DFT results

With r2SCAN+rVV10, we obtain for a single Mg adatom at a B-type step on Mg(0001) a first-neighbor distance to Mg at the foot of the step of 3.00 angstrom and an absolute value of the Hirshfeld magnetic moment at the step's foot of 0.00 μ_B.